DFT results

- polar orthorhombic HfO<sub>2</sub> (space group 29) with a cation-site Ti fraction of 12.5%, (111) thin film under 0% epitaxial strain, equal biaxial, one Hf<sub>28</sub>Ti<sub>4</sub>O<sub>64</sub> SQS supercell, single-domain, Cartesian 1 along the longest lattice vector of the polar cell, 3 along +P with fluorite as the zero of polarization: r2SCAN+rVV10 (remark: not checked against measurements) effective piezoelectric coefficient d<sub>33</sub>,f of a clamped film along the film normal -2.86 pm/V
- SiO adsorbed on Si-terminated C54-TiSi2(111): r2SCAN+rVV10//rev-vdW-DF2 (remark: the same calculation in rev-vdW-DF2 missed its lab check) E<sub>ads</sub> (negative if bound) -2.55 eV, formation energy relative to H<sub>2</sub>O(g), SiH<sub>4</sub>(g) and H<sub>2</sub>(g) -0.80 eV